First-principles data

[r2SCAN] tetragonal B₃N₂P (I4̄m2, #119), pressure: 20 GPa: a-axis lattice constant = 2.723 Å, c = 11.63 Å, density = 3.519 g/cm3, nearest-neighbor distance averaged over all atoms = 1.639 Å, min. N–1NN distance = 1.600 Å, longest center-to-vertex distance in the N coordination polyhedron = 1.603 Å
[r2SCAN] hexagonal Zr₄InC₂S (P6̄m2, #187): a-axis lattice constant = 3.396 Å, c = 13.59 Å, density = 6.554 g/cm3, nearest-neighbor distance averaged over all atoms = 2.468 Å
[HSE06+D3] rhombohedral LaH₂Br (R3̄m, #166), pressure: 4.5 GPa: a-axis lattice constant = 3.934 Å, c = 29.95 Å, density = 5.481 g/cm3, nearest-neighbor distance averaged over all atoms = 2.475 Å, min. H–1NN distance = 2.286 Å, longest center-to-vertex distance in the H coordination polyhedron = 2.641 Å
[r2SCAN] tetragonal TiNiSi₂ (P4/nmm, #129): a-axis lattice constant = 3.576 Å, c = 8.292 Å, density = 5.098 g/cm3, nearest-neighbor distance averaged over all atoms = 2.440 Å
[r2SCAN] orthorhombic TaMo₃ (Immm, #71): a-axis lattice constant = 3.185 Å, cell length b = 4.499 Å, c = 9.012 Å, density = 12.06 g/cm3, nearest-neighbor distance averaged over all atoms = 2.738 Å, average bond length from Ta to its 14 closest atoms = 2.941 Å
[r2SCAN] rhombohedral TiTaW₂Mo₄ (R3̄m, #166): a-axis lattice constant = 4.482 Å, c = 21.95 Å, density = 12.79 g/cm3, nearest-neighbor distance averaged over all atoms = 2.729 Å
[r2SCAN] anti-CdI2-type Ti2O (P-3m1): a-axis lattice constant = 2.953 Å, c = 4.810 Å, density = 5.109 g/cm3, nearest-neighbor distance averaged over all atoms = 2.139 Å, min. O–1NN distance = 2.139 Å, longest center-to-vertex distance in the O coordination polyhedron = 2.139 Å; vs measured: a = 2.96 Å (anti-CdI2 type, 298 K), density 5 g/cm³ (hexagonal, X-ray density)
[r2SCAN] hexagonal SrHgSn (P6₃mc, #186), under uniaxial strain of +2% in the [0001] direction: a-axis lattice constant = 4.908 Å, c = 8.524 Å, density = 7.600 g/cm3, nearest-neighbor distance averaged over all atoms = 3.047 Å, min. Sr–1NN distance = 3.347 Å, longest center-to-vertex distance in the Sr coordination polyhedron = 4.262 Å
[r2SCAN] SbTe5 (P2/m), +3% biaxial strain in the (001) plane: a-axis lattice constant = 6.017 Å, cell length b = 4.409 Å, c = 7.706 Å, density = 6.184 g/cm3, nearest-neighbor distance averaged over all atoms = 2.995 Å, min. Sb–1NN distance = 3.079 Å
[r2SCAN] tetragonal Cs₂TiBr₅I (I4mm, #107), (110)-plane biaxial strain: +1%: a-axis lattice constant = 7.814 Å, c = 11.00 Å, density = 4.153 g/cm3, nearest-neighbor distance averaged over all atoms = 2.854 Å, min. Cs–1NN distance = 3.888 Å, longest center-to-vertex distance in the Cs coordination polyhedron = 3.930 Å
[r2SCAN] CsBr3 (R-3m): a-axis lattice constant = 6.516 Å, c = 12.47 Å, density = 4.050 g/cm3, nearest-neighbor distance averaged over all atoms = 2.840 Å
[r2SCAN] tetragonal Ti₂V₂GeSi (P4mm, #99): a-axis lattice constant = 3.548 Å, c = 6.987 Å, density = 5.633 g/cm3, nearest-neighbor distance averaged over all atoms = 2.554 Å
[r2SCAN] TaAu5 (P2/m): a-axis lattice constant = 4.409 Å, cell length b = 3.962 Å, c = 6.420 Å, density = 18.37 g/cm3, nearest-neighbor distance averaged over all atoms = 2.788 Å, average bond length from Ta to its 12 closest atoms = 2.901 Å
[r2SCAN] orthorhombic LaZrGe (Fmmm, #69): a-axis lattice constant = 6.064 Å, cell length b = 6.065 Å, c = 16.65 Å, density = 6.569 g/cm3, nearest-neighbor distance averaged over all atoms = 3.007 Å, average bond length from Zr to its 8 closest atoms = 2.973 Å
[r2SCAN] tetragonal Pt₂CuGa (P4/mmm, #123): a-axis lattice constant = 3.965 Å, c = 3.551 Å, density = 15.57 g/cm3, nearest-neighbor distance averaged over all atoms = 2.661 Å
[r2SCAN] hexagonal TiSi₂C₃ (P6₃mc, #186), under uniaxial strain of +2% in the [0001] direction: a-axis lattice constant = 3.135 Å, c = 16.07 Å, density = 3.401 g/cm3, nearest-neighbor distance averaged over all atoms = 1.923 Å, min. C–1NN distance = 1.907 Å, longest center-to-vertex distance in the C coordination polyhedron = 2.124 Å
[r²SCAN+D3(BJ)] Sr2H4SeS3 (Cm): a-axis lattice constant = 14.32 Å, cell length b = 4.672 Å, c = 8.089 Å, density = 2.635 g/cm3, nearest-neighbor distance averaged over all atoms = 1.695 Å, cell angle beta (conventional cell) = 124.4 deg
[r2SCAN] TiAl3-type TaNi₃, (001)-plane biaxial strain: -2.4%: a-axis lattice constant = 3.513 Å, c = 7.592 Å, density = 12.66 g/cm3, nearest-neighbor distance averaged over all atoms = 2.484 Å, min. Ta–1NN distance = 2.484 Å, longest center-to-vertex distance in the Ta coordination polyhedron = 2.586 Å; vs measured: unstrained TaNi3 (D022, I4/mmm): a = 3.627, c = 7.455 Å
[r2SCAN] monoclinic PdCu₂ (C2/m, #12), pressure: 2 GPa: a-axis lattice constant = 7.995 Å, cell length b = 3.774 Å, c = 5.174 Å, density = 10.30 g/cm3, nearest-neighbor distance averaged over all atoms = 2.550 Å, min. Pd–1NN distance = 2.542 Å
[r2SCAN] tetragonal Mg₂SeTe (I4̄2d, #122), pressure: 3 GPa: a-axis lattice constant = 6.079 Å, c = 12.11 Å, density = 3.788 g/cm3, nearest-neighbor distance averaged over all atoms = 2.583 Å, min. Mg–1NN distance = 2.535 Å, longest center-to-vertex distance in the Mg coordination polyhedron = 2.730 Å
[r2SCAN] trigonal ScGaAlN₃ (P3m1, #156), under uniaxial strain of -1% in the [11̄00] direction: a-axis lattice constant = 3.006 Å, c = 7.355 Å, density = 5.263 g/cm3, nearest-neighbor distance averaged over all atoms = 2.089 Å, min. Sc–1NN distance = 2.182 Å, longest center-to-vertex distance in the Sc coordination polyhedron = 2.199 Å
[PBEsol] tetragonal Fe₅Al₄Si (P4/mmm, #123), (110)-plane biaxial strain: +3%: a-axis lattice constant = 2.831 Å, c = 14.60 Å, density = 5.901 g/cm3, nearest-neighbor distance averaged over all atoms = 2.424 Å, min. Fe–1NN distance = 2.354 Å, longest center-to-vertex distance in the Fe coordination polyhedron = 3.007 Å
[r2SCAN] V2Au (C2/m), -2.4% uniaxial strain along [001]: a-axis lattice constant = 9.400 Å, cell length b = 3.214 Å, c = 6.047 Å, density = 11.38 g/cm3, nearest-neighbor distance averaged over all atoms = 2.553 Å, min. Au–1NN distance = 2.718 Å
[r2SCAN] LaMoN3 (Pmc21): a-axis lattice constant = 3.889 Å, cell length b = 5.757 Å, c = 5.980 Å, density = 6.868 g/cm3, nearest-neighbor distance averaged over all atoms = 1.978 Å, min. Mo–1NN distance = 1.794 Å